Relaxed structures from a DFT study of interstitial H near the interface of SiO2 on the polar faces of Al0.25Ga0.75N

They can include metastable forms and reference structures, such as a clean host or a free molecule. Learned potentials proposed many of the starting structures, and made any amorphous part.

A periodic cell (Al20Ga59H7N75O73Si33, charge +1), relaxed in r2SCAN:
267
Lattice="11.4786 0 0 -0.4415 11.4701 0 0.8757 -0.6175 24.9292" pbc="T T T"
N 2.251 8.821 0.42
N 8.515 7.153 0.486
N 5.16 7.852 0.544
N 4.628 11.028 0.563
N 9.4 4.149 0.676
N 6.244 4.869 0.735
N 3.279 5.686 0.67
N 0.186 6.401 0.673
H 6.057 8.306 0.675
N 1.881 0.402 0.847
N 1.04 3.382 0.831
N 10.742 9.554 0.838
N 7.85 10.364 0.846
N 10.398 1.155 0.901
N 7.23 1.879 0.861
N 4.139 2.678 0.93
Ga 1.93 7.004 1.25
Ga 10.393 7.675 1.224
Ga 3.996 9.318 1.203
Ga 6.786 0.065 1.349
Ga 3.746 0.834 1.29
Ga 11.158 4.671 1.335
Ga 8.028 5.379 1.269
Al 1.042 10.062 1.271
Al 0.614 1.656 1.449
Ga 9.017 2.384 1.4
Ga 2.786 3.949 1.413
Al 4.987 6.098 1.353
Al 9.545 10.912 1.444
Ga 5.913 3.142 1.496
Ga 7.773 8.609 1.501
N 8.046 5.438 3.246
N 5.021 6.213 3.245
N 1.986 7.003 3.234
N 10.286 7.714 3.199
N 4.118 9.215 3.191
N 1.112 9.975 3.185
N 6.786 0.077 3.295
N 3.739 0.843 3.265
N 0.643 1.639 3.31
N 8.986 2.393 3.341
N 2.823 3.991 3.343
N 11.18 4.681 3.276
N 7.214 8.485 3.282
N 9.466 10.796 3.308
N 5.92 3.196 3.403
Al 5.436 7.98 3.845
Ga 1.964 0.322 3.877
Ga 10.347 1.13 3.944
Ga 4.131 2.642 3.943
Ga 1.047 3.429 3.948
Ga 9.408 4.192 3.932
Al 6.328 4.965 3.921
Al 3.274 5.741 3.903
Ga 0.185 6.466 3.879
Ga 8.557 7.176 3.948
Al 2.392 8.75 3.877
Ga 10.802 9.498 3.875
Ga 4.582 11.014 3.917
Ga 7.221 1.869 3.971
Ga 7.684 10.313 3.964
N 1.952 0.335 5.817
N 6.339 4.971 5.811
N 3.25 5.754 5.799
N 0.202 6.447 5.843
N 5.437 8.026 5.754
N 2.421 8.734 5.797
N 10.792 9.507 5.813
N 10.336 1.109 5.868
N 7.205 1.834 5.9
N 4.127 2.644 5.877
N 1.01 3.441 5.873
N 9.457 4.208 5.872
N 8.546 7.238 5.87
N 7.642 10.311 5.892
N 4.614 11.003 5.876
Al 1.945 6.98 6.424
Al 6.775 0.088 6.499
Ga 3.712 0.836 6.484
Ga 0.636 1.62 6.483
Ga 8.995 2.392 6.469
Ga 5.909 3.183 6.494
Ga 2.796 3.956 6.46
Al 11.199 4.692 6.462
Ga 8.092 5.449 6.535
Ga 5.026 6.246 6.505
Ga 10.329 7.741 6.482
Ga 7.189 8.502 6.51
Al 4.158 9.25 6.451
Ga 1.077 10.028 6.465
Ga 9.457 10.779 6.471
N 11.199 4.667 8.341
N 1.945 6.959 8.318
N 6.774 0.105 8.388
N 3.687 0.883 8.433
N 0.667 1.574 8.421
N 8.992 2.38 8.383
N 5.879 3.225 8.442
N 2.826 3.917 8.39
N 10.298 7.77 8.419
N 4.195 9.227 8.362
N 1.086 10.092 8.425
N 9.459 10.763 8.397
N 8.05 5.439 8.477
N 5.075 6.245 8.494
N 7.15 8.479 8.465
Al 4.13 2.673 8.949
Ga 2.397 8.754 8.93
Ga 10.327 1.1 8.991
Ga 7.221 1.907 9.037
Ga 1.048 3.389 9.049
Ga 9.434 4.162 9.032
Ga 3.287 5.684 9.039
Ga 0.139 6.46 8.958
Ga 7.676 10.281 9.017
Ga 4.573 11.04 9.04
Al 1.975 0.367 9.064
Al 6.333 4.948 9.143
Ga 8.533 7.238 9.117
Ga 10.8 9.536 9.098
Al 5.436 8.006 9.16
N 4.099 2.726 10.781
N 10.315 1.117 10.89
N 9.448 4.101 10.939
N 0.171 6.486 10.879
N 2.377 8.683 10.863
N 7.71 10.288 10.93
N 2.008 0.39 11.01
N 7.266 1.914 10.984
N 1.006 3.306 10.99
N 3.216 5.72 11.02
N 4.545 11.022 11.023
N 6.327 4.93 11.099
N 8.552 7.242 11.053
N 5.357 8.077 11.148
N 10.847 9.578 11.092
Al 1.891 6.952 11.213
Ga 6.808 0.109 11.531
Ga 3.821 1.005 11.534
Ga 11.212 4.669 11.535
Al 0.565 1.536 11.577
Al 9.034 2.367 11.57
Ga 5.83 3.08 11.589
Ga 1.199 10.053 11.605
Ga 9.449 10.83 11.562
Ga 2.763 3.889 11.661
Ga 8.173 5.405 11.669
Ga 7.233 8.537 11.697
Al 3.958 9.335 11.665
Ga 4.987 6.212 11.807
Ga 10.347 7.738 11.758
O 5.06 1.961 13.034
O 2.66 9.767 13.11
O 11.722 0.942 13.191
H 2.814 3.785 13.179
O 6.951 -0.069 13.301
O 9.319 2.125 13.26
O 11.397 5.136 13.273
H 10.55 7.853 13.271
O 8.699 5.25 13.383
O 7.532 8.907 13.466
O 4.984 6.028 13.63
O 9.094 11.028 13.746
Si 10.304 1.074 13.973
Si 7.506 10.401 14.052
Si 10.088 5.231 14.198
Si 5.195 2.265 14.647
O 3.253 7.692 14.582
Si 2.995 9.277 14.679
O 6.375 3.406 14.757
O 4.395 10.03 14.899
Si 4.124 6.36 14.955
O 3.725 2.715 15.15
O 10.148 3.993 15.228
O 2.986 5.23 15.247
O 10.097 6.548 15.18
O 10.626 1.449 15.51
O 5.602 1.008 15.564
O 6.917 10.468 15.571
O 1.146 3.233 15.687
Si 2.679 3.746 15.826
O 1.89 9.541 15.83
O 7.742 5.592 15.884
Si 5.367 10.907 15.851
Si 11.061 2.949 16.021
Si 7.107 4.078 16.053
O 5.021 6.608 16.324
Si 8.939 6.668 16.284
O 8.63 8.266 16.517
O 10.915 9.653 16.646
O 8.115 3.013 16.738
O 5.896 4.284 17.119
Si 0.96 9.39 17.167
Si 9.466 9.392 17.349
O 4.862 10.556 17.34
O 2.956 3.781 17.398
O 10.607 3.062 17.585
Si 5.564 5.779 17.647
O 8.61 10.746 17.63
O 9.45 6.18 17.746
O 1.062 7.93 17.914
Si 9.047 2.97 18.075
O 1.421 10.532 18.247
O 6.894 6.288 18.479
Si 3.115 4.614 18.75
O 4.364 5.651 18.715
Si 5.353 -0.459 18.889
O 8.857 1.593 18.877
Si 8.4 5.781 18.914
O 9.869 8.911 18.852
Si 8.456 0.041 18.953
O 1.807 5.537 18.993
O 4.468 0.891 19.103
O 8.551 4.169 19.066
O 6.881 -0.074 19.153
Si 1.358 7.064 19.278
Si 1.665 -0.361 19.763
O 3.396 3.442 19.82
O 4.429 9.729 19.783
O 2.08 1.191 19.959
O 2.571 7.819 20.036
Si 3.57 1.857 20.066
Si 9.933 9.845 20.186
O 11.174 10.871 20.199
O 8.865 6.5 20.285
O 11.546 6.893 20.272
O 8.636 10.787 20.269
Si 3.244 9.123 20.708
O 2.133 10.291 20.823
Si 10.151 7.13 21.042
O 10 8.72 21.332
O 4.328 1.874 21.497
O 5.813 -0.274 22.046
O 3.613 8.692 22.246
Si 5.25 1.129 22.564
O 10.066 6.462 22.558
O 6.13 8.605 23.067
O 5.355 4.15 23.221
O 1.528 7.283 23.218
O 11.455 4.268 23.253
O 2.718 4.603 23.315
O 6.446 1.899 23.361
O 10.172 1.905 23.38
O 8.768 4.115 23.387
O 7.36 6.246 23.38
O 4.58 6.542 23.378
O 1.563 0.89 23.474
Si 2.647 8.377 23.523
Ga 6.01 10.339 23.486
Ga 1.188 5.536 23.635
O 8.7 8.322 23.618
O 10.349 10.354 23.582
O 7.749 10.882 23.599
O 4.147 0.589 23.713
Ga 7.019 3.668 23.713
Si 8.919 6.735 23.661
Si 6.033 7.177 23.662
O 1.934 9.849 23.671
Ga 11.296 0.603 23.842
Si 10.195 3.454 23.785
Si 4.167 5.008 23.793
Si 2.711 -0.072 24.01
Si 8.889 9.858 23.981
H 1.945 2.756 24.734
H 11.562 9.032 24.745
H 8.068 1.232 24.764
H 5.114 2.101 24.845

A periodic cell (Al20Ga59H7N75O73Si33, charge -1), relaxed in r2SCAN:
267
Lattice="11.4786 0 0 -0.4415 11.4701 0 0.8757 -0.6175 24.9292" pbc="T T T"
N 2.293 8.795 0.452
N 9.346 4.125 0.639
N 4.628 11.018 0.574
N 6.252 4.875 0.714
N 3.287 5.687 0.724
N 0.117 6.417 0.69
N 8.487 7.263 0.725
N 5.43 7.907 0.694
N 1.014 3.36 0.846
N 1.877 0.37 0.883
N 7.212 1.873 0.856
N 4.124 2.667 0.949
N 10.763 9.534 0.901
N 7.774 10.317 0.876
N 10.377 1.09 0.969
Ga 1.891 6.984 1.246
Ga 4.096 9.255 1.2
Ga 6.787 0.062 1.343
Ga 3.751 0.813 1.287
Ga 11.105 4.662 1.296
Ga 8.04 5.427 1.254
Ga 10.279 7.695 1.309
Al 1.053 10.025 1.3
Ga 9.005 2.369 1.37
Ga 2.772 3.944 1.412
Al 5.025 6.149 1.361
Ga 7.207 8.526 1.367
Al 0.592 1.622 1.467
Ga 5.912 3.159 1.476
Al 9.479 10.821 1.46
N 4.098 9.203 3.226
N 1.102 9.963 3.223
N 6.766 0.076 3.308
N 3.725 0.833 3.28
N 0.628 1.623 3.334
N 8.967 2.386 3.34
N 11.155 4.667 3.268
N 8.026 5.429 3.27
N 5.003 6.199 3.278
N 1.963 6.988 3.254
N 10.287 7.705 3.284
N 7.137 8.486 3.325
N 9.438 10.772 3.341
N 5.903 3.193 3.403
N 2.8 3.976 3.356
Ga 1.953 0.309 3.875
Ga 10.316 1.109 3.921
Ga 4.119 2.634 3.928
Ga 1.02 3.422 3.934
Ga 9.381 4.19 3.917
Al 6.315 4.959 3.919
Al 3.258 5.728 3.894
Ga 0.162 6.45 3.881
Ga 8.503 7.209 3.897
Al 5.411 7.97 3.878
Al 2.378 8.734 3.88
Ga 10.783 9.487 3.886
Ga 7.65 10.266 3.936
Ga 4.569 10.999 3.91
Ga 7.204 1.862 3.955
N 1.937 0.327 5.83
N 6.317 4.96 5.825
N 3.228 5.741 5.81
N 5.402 8.01 5.798
N 2.4 8.721 5.819
N 10.773 9.504 5.838
N 10.314 1.103 5.869
N 7.185 1.829 5.904
N 4.111 2.636 5.881
N 0.99 3.433 5.877
N 9.439 4.201 5.878
N 0.185 6.431 5.866
N 8.517 7.234 5.866
N 7.617 10.303 5.9
N 4.594 10.994 5.891
Ga 2.777 3.945 6.446
Al 1.924 6.965 6.422
Al 6.759 0.08 6.485
Ga 3.698 0.83 6.473
Ga 0.612 1.612 6.464
Ga 8.975 2.388 6.452
Ga 5.892 3.175 6.484
Al 11.178 4.681 6.455
Ga 8.075 5.45 6.515
Ga 5.003 6.231 6.503
Ga 10.299 7.728 6.456
Ga 7.169 8.495 6.497
Al 4.135 9.242 6.454
Ga 1.057 10.018 6.455
Ga 9.428 10.774 6.453
N 11.181 4.656 8.345
N 1.93 6.949 8.331
N 6.756 0.103 8.388
N 3.67 0.878 8.44
N 0.647 1.57 8.417
N 8.973 2.378 8.38
N 5.861 3.22 8.449
N 2.809 3.909 8.392
N 10.275 7.762 8.412
N 4.176 9.224 8.375
N 1.067 10.084 8.428
N 9.437 10.762 8.397
N 8.032 5.435 8.478
N 5.058 6.237 8.509
N 7.129 8.474 8.473
Al 4.115 2.669 8.943
Ga 0.115 6.454 8.938
Ga 2.379 8.75 8.917
Al 1.951 0.361 9.04
Ga 10.307 1.098 8.973
Ga 7.205 1.904 9.026
Ga 1.031 3.382 9.036
Ga 9.413 4.158 9.022
Ga 3.274 5.673 9.034
Ga 7.654 10.275 9.002
Ga 4.559 11.035 9.025
Al 6.318 4.943 9.138
Ga 8.512 7.233 9.104
Ga 10.776 9.528 9.069
Al 5.42 8 9.154
N 4.085 2.72 10.786
N 10.299 1.118 10.883
N 9.433 4.1 10.939
N 0.151 6.485 10.864
N 2.36 8.679 10.857
N 7.691 10.289 10.926
N 1.982 0.381 10.995
N 7.255 1.914 10.979
N 0.994 3.304 10.988
N 3.203 5.714 11.029
N 4.532 11.019 11.024
N 6.315 4.929 11.108
N 8.534 7.242 11.051
N 10.825 9.574 11.076
Al 1.873 6.945 11.182
N 5.342 8.076 11.154
Ga 6.794 0.114 11.528
Ga 3.79 0.988 11.48
Ga 11.199 4.67 11.522
Ga 9.434 10.829 11.526
Al 0.548 1.536 11.563
Al 9.02 2.366 11.564
Ga 5.821 3.08 11.591
Ga 1.175 10.042 11.57
Ga 2.748 3.885 11.665
Ga 8.163 5.406 11.668
Ga 10.33 7.736 11.74
Ga 7.218 8.54 11.695
Al 3.941 9.33 11.659
Ga 4.974 6.214 11.81
O 5.098 2.018 13.057
O 2.672 9.753 13.101
O 11.717 0.955 13.185
H 2.798 3.777 13.185
O 6.959 -0.048 13.299
O 9.315 2.135 13.258
O 11.406 5.158 13.257
H 10.54 7.858 13.253
O 8.711 5.279 13.384
O 7.526 8.924 13.465
O 4.992 6.063 13.643
O 9.094 11.042 13.774
Si 10.303 1.087 13.972
Si 7.507 10.419 14.055
Si 10.104 5.263 14.19
O 3.3 7.739 14.647
Si 5.236 2.32 14.661
Si 3.016 9.32 14.679
O 6.404 3.47 14.778
O 4.393 10.118 14.88
Si 4.157 6.393 14.983
O 3.765 2.759 15.18
O 10.182 4.024 15.218
O 10.123 6.577 15.176
O 3.01 5.268 15.268
O 10.648 1.483 15.502
O 5.656 1.066 15.581
O 6.914 10.483 15.573
O 1.181 3.26 15.69
Si 2.711 3.783 15.849
O 1.904 9.604 15.813
O 7.771 5.647 15.893
Si 5.375 10.956 15.856
Si 11.092 2.979 16.013
Si 7.144 4.132 16.071
Si 8.973 6.718 16.287
O 5.061 6.624 16.35
O 8.665 8.32 16.497
O 10.948 9.699 16.636
O 8.165 3.07 16.732
O 5.949 4.318 17.156
Si 0.992 9.43 17.161
Si 9.495 9.45 17.335
O 4.851 10.593 17.334
O 2.978 3.822 17.422
O 10.65 3.106 17.578
O 8.641 10.811 17.592
Si 5.608 5.811 17.685
O 9.485 6.244 17.748
O 1.117 7.96 17.875
Si 9.09 3.03 18.076
O 1.455 10.559 18.249
O 6.939 6.335 18.501
O 4.405 5.671 18.745
Si 3.145 4.645 18.784
O 9.881 8.975 18.836
Si 5.368 -0.418 18.888
Si 8.479 0.098 18.921
O 8.883 1.648 18.857
Si 8.458 5.847 18.943
O 1.843 5.582 19.007
O 6.903 -0.023 19.096
O 4.494 0.938 19.096
O 8.604 4.23 19.06
Si 1.405 7.123 19.268
Si 1.695 -0.34 19.772
O 3.425 3.464 19.843
O 4.46 9.777 19.79
O 2.103 1.214 19.945
O 2.639 7.868 19.992
Si 3.59 1.874 20.09
O 11.584 7.023 20.23
Si 9.942 9.907 20.176
O 8.65 10.853 20.235
O 11.194 10.919 20.175
O 8.937 6.561 20.299
Si 3.29 9.149 20.735
O 2.158 10.307 20.828
Si 10.214 7.215 21.077
O 9.998 8.806 21.326
O 4.315 1.831 21.523
O 5.806 -0.313 22.062
O 3.652 8.673 22.251
Si 5.226 1.076 22.609
O 10.25 6.567 22.553
O 8.642 3.564 23.013
O 6.193 8.563 23.125
O 5.295 4.11 23.227
O 11.451 4.178 23.198
O 1.592 7.248 23.209
O 10.283 1.817 23.427
O 6.363 1.853 23.438
O 2.72 4.698 23.366
O 7.451 6.153 23.435
O 1.563 0.815 23.501
O 4.727 6.562 23.542
Ga 6.064 10.305 23.491
O 7.817 10.791 23.526
Ga 1.103 5.524 23.636
Si 2.701 8.331 23.553
O 4.13 0.528 23.738
Si 10.117 3.399 23.692
Ga 6.989 3.669 23.67
O 8.772 8.185 23.68
O 1.966 9.792 23.695
O 10.381 10.238 23.693
Si 4.186 5.047 23.844
Si 9.086 6.554 23.777
Si 6.223 7.169 23.832
Ga 11.31 0.492 23.916
H 9.483 5.157 24.038
Si 8.894 9.732 24.023
Si 2.707 -0.133 24.051
H 1.916 2.718 24.75
H 8.05 1.242 24.758
H 11.564 8.993 24.808
H 5.122 2.09 24.862

A periodic cell (Al20Ga59H7N75O73Si33, charge -1), relaxed in r2SCAN:
267
Lattice="11.4786 0 0 -0.4415 11.4701 0 0.8757 -0.6175 24.9292" pbc="T T T"
N 2.349 8.896 0.444
N 8.559 7.271 0.511
N 4.679 11.139 0.647
N 9.441 4.22 0.698
N 0.204 6.505 0.748
N 5.458 7.996 0.745
N 3.328 5.798 0.828
N 1.985 0.492 0.861
N 1.098 3.463 0.896
N 10.826 9.648 0.857
N 7.839 10.385 0.87
N 10.459 1.192 0.969
N 7.36 1.917 1.013
N 4.183 2.766 1.002
N 6.331 5.054 1.088
Ga 10.348 7.79 1.25
Ga 4.142 9.364 1.238
Ga 8.098 5.492 1.312
Ga 1.961 7.099 1.307
Ga 7.262 8.571 1.342
Al 1.129 10.143 1.288
Ga 6.853 0.128 1.425
Ga 3.826 0.929 1.377
Ga 6.002 3.268 1.422
Ga 11.194 4.754 1.364
Al 0.681 1.714 1.477
Ga 9.116 2.468 1.483
Ga 2.851 4.044 1.503
Al 5.067 6.254 1.476
Al 9.542 10.92 1.464
N 10.332 7.795 3.238
N 1.161 10.053 3.215
N 3.783 0.914 3.339
N 0.694 1.697 3.348
N 11.233 4.745 3.318
N 8.151 5.524 3.325
N 2.007 7.084 3.304
N 7.212 8.543 3.297
N 4.151 9.295 3.258
N 9.501 10.853 3.34
N 6.832 0.128 3.368
N 9.057 2.468 3.422
N 5.966 3.234 3.421
N 2.863 4.059 3.43
N 5.019 6.319 3.38
Al 6.376 5.031 3.84
Ga 2.01 0.387 3.909
Ga 0.208 6.542 3.898
Ga 8.578 7.289 3.934
Al 5.469 8.059 3.912
Al 2.432 8.823 3.91
Ga 10.844 9.563 3.882
Ga 10.393 1.177 3.965
Ga 7.263 1.937 3.981
Ga 4.201 2.719 3.971
Ga 1.088 3.49 3.979
Ga 9.463 4.275 3.982
Al 3.301 5.82 3.959
Ga 7.722 10.323 3.955
Ga 4.625 11.076 3.957
N 6.377 5.022 5.803
N 5.467 8.089 5.824
N 2.45 8.791 5.846
N 10.829 9.56 5.839
N 1.988 0.389 5.856
N 10.377 1.154 5.904
N 7.246 1.884 5.933
N 4.164 2.699 5.922
N 1.04 3.489 5.916
N 9.499 4.26 5.93
N 3.269 5.808 5.862
N 0.229 6.498 5.883
N 8.576 7.305 5.893
N 7.679 10.357 5.916
N 4.646 11.057 5.926
Al 1.967 7.032 6.45
Al 6.816 0.137 6.504
Ga 3.749 0.892 6.501
Ga 0.669 1.669 6.504
Ga 9.031 2.44 6.478
Ga 5.954 3.244 6.487
Ga 2.828 4.005 6.477
Al 11.234 4.744 6.49
Ga 8.118 5.509 6.52
Ga 5.067 6.288 6.495
Ga 10.355 7.791 6.487
Ga 7.226 8.556 6.529
Al 4.188 9.305 6.481
Ga 1.104 10.083 6.481
Ga 9.486 10.824 6.476
N 6.803 0.142 8.408
N 9.021 2.416 8.405
N 2.849 3.954 8.419
N 11.231 4.705 8.377
N 1.966 6.996 8.355
N 10.325 7.807 8.441
N 4.222 9.267 8.394
N 9.486 10.801 8.418
N 3.713 0.921 8.461
N 0.695 1.613 8.452
N 5.91 3.264 8.458
N 8.077 5.479 8.488
N 5.105 6.28 8.511
N 7.178 8.515 8.498
N 1.108 10.135 8.451
Al 4.161 2.711 8.95
Ga 2.421 8.797 8.926
Ga 10.354 1.138 8.996
Ga 7.247 1.946 9.035
Ga 9.457 4.199 9.032
Ga 3.321 5.719 9.039
Ga 0.159 6.497 8.975
Ga 7.701 10.317 9.019
Ga 4.6 11.078 9.043
Al 2.001 0.406 9.08
Ga 1.075 3.425 9.066
Al 6.36 4.984 9.139
Ga 8.56 7.269 9.12
Ga 10.825 9.57 9.101
Al 5.462 8.034 9.162
N 4.119 2.753 10.787
N 10.335 1.142 10.904
N 9.468 4.123 10.947
N 0.194 6.51 10.908
N 2.398 8.71 10.851
N 7.728 10.311 10.94
N 2.026 0.415 11.035
N 7.283 1.936 10.997
N 1.026 3.33 11.017
N 3.241 5.744 11.033
N 4.561 11.041 11.033
N 6.346 4.951 11.105
N 8.579 7.258 11.067
N 10.866 9.596 11.106
Al 1.92 6.98 11.188
N 5.376 8.09 11.165
Ga 6.821 0.13 11.529
Ga 3.84 1.029 11.542
Ga 11.23 4.693 11.546
Ga 9.469 10.849 11.542
Al 0.582 1.559 11.596
Al 9.05 2.39 11.574
Ga 5.846 3.101 11.575
Al 3.978 9.35 11.646
Ga 1.217 10.068 11.602
Ga 2.786 3.916 11.663
Ga 8.188 5.421 11.664
Ga 7.253 8.551 11.684
Ga 5.007 6.223 11.819
Ga 10.368 7.76 11.775
O 5.033 1.917 13.022
O 2.627 9.735 13.096
O 11.722 0.963 13.212
H 2.844 3.808 13.181
O 6.951 -0.065 13.302
O 9.311 2.126 13.269
O 11.361 5.123 13.301
H 10.558 7.865 13.292
O 8.657 5.209 13.391
O 7.543 8.904 13.457
O 5.005 5.967 13.647
O 9.091 11.028 13.763
Si 10.294 1.07 13.977
Si 7.507 10.397 14.039
Si 10.043 5.201 14.208
O 3.245 7.61 14.539
Si 5.144 2.188 14.636
Si 2.947 9.188 14.635
O 6.328 3.317 14.775
O 4.351 9.939 14.858
Si 4.117 6.289 14.954
O 3.668 2.637 15.13
O 2.973 5.164 15.241
O 10.018 6.514 15.193
O 10.109 3.97 15.251
O 5.525 0.919 15.547
O 10.595 1.425 15.523
O 6.883 10.421 15.544
O 1.104 3.207 15.694
O 1.775 9.384 15.729
Si 2.648 3.685 15.817
Si 5.323 10.817 15.807
O 7.671 5.5 15.881
Si 11.021 2.922 16.039
Si 7.055 3.987 16.071
Si 8.846 6.588 16.287
O 4.973 6.525 16.356
O 8.462 8.169 16.506
O 10.775 9.479 16.559
O 8.077 2.934 16.75
O 5.848 4.193 17.137
Si 0.827 9.191 17.051
Si 9.332 9.291 17.305
O 4.822 10.413 17.278
O 2.945 3.7 17.384
O 10.568 3.023 17.601
O 8.522 10.673 17.594
Si 5.514 5.684 17.678
O 9.377 6.103 17.741
O 0.936 7.732 17.795
Si 9.01 2.896 18.091
O 1.298 10.317 18.116
O 6.844 6.196 18.504
O 4.351 0.864 18.849
Si 3.062 4.508 18.759
O 4.321 5.534 18.751
O 9.724 8.793 18.799
Si 4.809 10.979 18.79
Si 8.355 -0.028 18.918
O 8.841 1.502 18.866
Si 8.359 5.704 18.94
O 1.753 5.432 18.973
O 6.769 -0.06 19.063
O 8.51 4.09 19.08
Si 1.29 6.965 19.212
O 1.855 1.07 19.536
Si 1.054 10.969 19.585
O 4.303 9.756 19.735
Si 3.332 1.681 19.836
O 3.284 3.298 19.804
O 2.515 7.778 19.877
O 10.996 10.814 20.009
Si 9.797 9.752 20.116
O 11.506 6.825 20.236
O 8.471 10.653 20.223
O 8.848 6.418 20.298
Si 3.129 9.077 20.633
O 1.941 10.188 20.691
Si 10.131 7.073 21.051
O 3.754 1.272 21.314
O 9.984 8.672 21.275
O 6.166 2.206 21.911
O 5.708 -0.392 22.091
O 3.566 8.581 22.12
Si 5.079 1.078 22.208
O 10.084 6.483 22.578
Ga 7.026 3.195 23.237
O 8.725 4.012 23.326
O 11.467 4.373 23.311
O 1.544 7.384 23.309
O 6.078 8.682 23.275
O 10.289 1.958 23.395
O 2.82 4.731 23.435
O 7.46 6.34 23.433
O 1.638 0.953 23.537
O 4.777 6.538 23.538
Si 2.732 8.434 23.529
O 8.203 -0.488 23.593
O 5.422 4.02 23.612
O 8.77 8.431 23.568
O 2.194 9.981 23.627
Ga 6.012 10.44 23.586
O 10.363 10.439 23.624
O 4.26 0.846 23.694
Ga 1.245 5.609 23.728
Si 8.985 6.847 23.715
Si 10.195 3.51 23.793
Ga 11.376 0.658 23.925
Si 6.189 7.254 23.897
Si 2.866 0.068 24.028
Si 4.291 5.041 23.969
Si 8.891 9.951 24.025
H 6.992 2.042 24.267
H 2.026 2.845 24.801
H 11.628 9.112 24.766
H 8.245 1.283 24.92
H 5.041 2.205 24.915
